{"compound": "amorphous SiO2 with 4.1 OH per nm²", "system": "etch step (*O)SiF3 + CHF3(g) → *OCHF2 + SiF4(g) (CHF3 breaking the last Si-O back bond; once the site has reacted with 2 HF), at the Si that starts bonded to F at 1.56, F at 1.57, F at 1.57 and O at 1.60 Å, whose 1.60 Å bond breaks, 1.45 nm² cell", "method": "transition-state theory on HSE06-D3(BJ)//r2SCAN+rVV10", "remark": "r2SCAN+rVV10 missed its lab check on barriers; one patch of a glass that a learned potential made; one site of one small amorphous model; the saddle may be that of another motion; the surface is metastable, as it has a lower form", "log base 10 of the number of barrier crossings per second per open site from the gas at 25 °C and 1 Torr": -32.2, "log base 10 of the number of barrier crossings per second per open site from the gas at 250 °C and 1 Torr": -17.7, "log base 10 of the number of barrier crossings per second per open site from the gas at 600 °C and 1 Torr": -9.7, "log₁₀ of the surface reaction rate constant k (s⁻¹) from the adsorbed state at 25 °C": -24.4, "log₁₀ of the surface reaction rate constant k (s⁻¹) from the adsorbed state at 250 °C": -8.6}